First-principles data

Formula, System, Functional, Remark, Nuclear quadrupole coupling constant C_Q of ¹⁷O [MHz], Electric field gradient asymmetry parameter
reduced-density amorphous InGaZnO4 (ρ = 5.53 g cm⁻³), "O atom (bonded to 1 In, 1 Ga and 2 Zn; to 1 In, 2 Ga and 2 Zn without the defect; 3.99 Å from the defect) at an O vacancy (charge +2; the missing O was bonded to 3 In; nearest metals In at 2.3 Å, In at 2.4 Å, In at 3.0 Å, Ga at 3.5 Å and In at 3.6 Å)", r²SCAN, "such values missed their lab check; a learned potential made the glass; includes a lasting rearrangement of the glass; the sign means little, as η is near 1", 1.88, 0.95